Calculations on Mn₂HfTiO₆ (space group R3) with DFT-PBE yield an electron effective mass m* of 2.20 m_e.
Calculations on a nanosheet of stannic selenide with hybrid DFT (HSE06) yield a computed band gap of 1.5 eV.
Calculations on vacancy-ordered double perovskite caesium hexachloroplumbate(IV) with DFT-PBE (remark: doubtful) yield a hole effective mass mh* harmonically averaged over directions of 2.103 m_e.
Calculations on CdHgMn2S4 (space group P3m1) with DFT (r2SCAN) (remark: not the ground state) yield a maximum spin magnetic moment on a single atom of 4.309 μ_B.
Calculations on LiSbSe₂ (space group Cm) with DFT-PBE yield a ρ of 4.850 g/cm3, an average nearest-neighbour interatomic distance of 2.657 Å, an a-axis length of 5.785 Å, a b of 5.725 Å, a c lattice constant of 5.930 Å and a conventional-cell β of 92.05 °.
With DFT-PBE, we obtain for RbBiO2 (space group R-3m) a lowest q = 0 optical phonon frequency ν_opt (minus sign if imaginary) of -75.70 cm⁻¹.
With LDA+U, we obtain for LiBaLuTeO₆ (space group F-43m) a cell volume per atom of 12 Å³ per atom.
Calculations on InAlO₃ (space group R3m) (same cell size and shape as GaAlO₃) with DFT-PBEsol yield an average nearest-neighbour interatomic distance of 1.884 Å and an In-site bond distance averaged over the first neighbor shell of 2.052 Å.
With DFT (LDA), we obtain for ordered Si₀.₅Sn₀.₅ (space group P-6m2) a computed smallest direct gap of 0.324 eV.
Calculations on ordered GaAs₀.₈Sb₀.₂ (space group Imm2) (+1.5% (010) biaxial strain) with CHGNet 0.3.0 (machine-learned potential) yield a strain energy of 1.162 meV/atom and a mean in-plane stress (negative in compression) of 0.562 GPa.
With DFT-PBEsol, we obtain for Pb2HfTiO6 (space group Fm-3m) a hole effective mass mh* harmonically averaged over directions of 0.438 m_e, a VRH shear modulus G of 63.98 GPa, a VRH-averaged elastic modulus E of 171.9 GPa, a single-crystal elastic constant C11 of 328.6 GPa and a single-crystal elastic constant C12 of 111.1 GPa.
With MACE-MPA-0 (machine-learned potential), we obtain for Zr₄Al₂SbP (space group Pm) (-1.5% (001) biaxial strain) a cell volume per atom of 19 Å³ per atom.
Calculations on SbBP₂ (space group P-4m2) with DFT (LDA) yield a ΔEf of 0.2 eV per atom.
Calculations on α-tungsten silicide with PET-OMat-S (machine-learned potential) yield a lowest q = 0 optical phonon frequency ν_opt (minus sign if imaginary) of 254.8 cm⁻¹.
Calculations on lonsdaleite elemental silicon (+0.5% (10-10) biaxial strain) with GW (G₀W₀@LDA) yield a computed smallest direct gap of 1.526 eV. When unstrained Si (Fd-3m) is measured, the smallest direct gap is 3.4 eV (300 K).
Calculations on a nanosheet of Bi₂ScSbSe₂Te₄ (+6% equibiaxial in-plane strain) with DFT-PBE yield an average nearest-neighbour interatomic distance of 2.940 Å, a thickness between the outermost atoms of 6.780 Å, a shortest Sb–X distance (X in the first shell) of 2.928 Å and a maximum first-shell Sb–neighbour separation r_max of 3.430 Å.
Calculations on Ti2Ru4RhAl3 (space group P4mm) with PET-OMat-S (machine-learned potential) yield a lowest q = 0 optical phonon frequency ν_opt (minus sign if imaginary) of 70.76 cm⁻¹.
Calculations on niobium(III) nitride (space group I4₁md) with HSE06@PBE yield a computed band gap of 1.0 eV. Measurements on NbN (δ, cubic, Fm-3m) find a band gap of 0 eV (a metal, no gap).
With hybrid DFT (HSE06), we obtain for Pb4SnSe5 (space group I4/mmm) (+1.6% uniaxial strain along [001]) a computed band gap of 0.5 eV.
Calculations on NiFe (space group R-3m) (+1.5% (0001) biaxial strain) with DFT-PBEsol (remark: doubtful) yield a strain energy of 5.846 meV/atom.
With DFT-PBEsol, we obtain for ZrWN₂ (space group P-6m2) a ρ of 11.64 g/cm3, an average nearest-neighbour interatomic distance of 2.179 Å, an a-axis length of 2.952 Å, a c lattice constant of 5.729 Å and an avg. NN distance at the Zr site (6 neighbors) of 2.330 Å.
Calculations on hexagonal iron monoselenide (space group P6₃/mmc) with RPBE yield a total magnetic moment per atom of 1.2 Bohr magnetons per atom.
With rigid-ion Morse (force field), we obtain for ordered Mg₀.₂₅Zn₀.₇₅O (space group P3m1) (-0.75% (10-10) biaxial strain) a strain energy of 0.590 meV/atom and a mean in-plane stress (negative in compression) of -1.064 GPa.
With DFT-PBEsol, we obtain for In₂Al₃NP₄ (space group Cm) (+2% (010) biaxial strain) a maximum first-shell N–neighbour separation r_max of 2.239 Å and a (010) out-of-plane strain of -1.215 %.
Calculations on AgCuCl₂ (space group P3m1) (+3.6% (0001) biaxial strain) with DFT (LDA) yield a hole effective mass mh* harmonically averaged over directions of 0.608 m_e, a strain energy of 5.383 meV/atom and a mean in-plane stress (negative in compression) of 1.327 GPa.
With PET-MAD-S 1.6 (machine-learned potential), we obtain for Ga2PAs (space group P-4m2) a cell volume per atom of 21 Å³ per atom.
Calculations on NiCoPt₂ (space group Cmmm) (-1% (010) biaxial strain) with MACE-MPA-0 (machine-learned potential) yield a strain energy of 2.384 meV/atom and a mean in-plane stress (negative in compression) of -2.924 GPa.
With DFT-PBE, we obtain for rock-salt lanthanum monotelluride a computed band gap of 0.0 eV. Experimentally, LaTe (Fm-3m) has a band gap of 0 eV (NaCl type, a metal, no gap).
With BLYP, we obtain for SrAlGa (space group P-6m2) a computed band gap of 0.0 eV.
Calculations on Mg₄TiSnO₈ (space group F-43m) (same cell size and shape as Mg₄SnSiO₈) with HSEsol yield a computed band gap of 5.0 eV.
Calculations on SnNF (space group F-43m) with DFT-PBEsol (remark: doubtful) yield an average nearest-neighbour interatomic distance of 2.264 Å.
With GFN1-xTB (tight binding), we obtain for WSeS (space group Cm) a cell volume per atom of 18 Å³ per atom.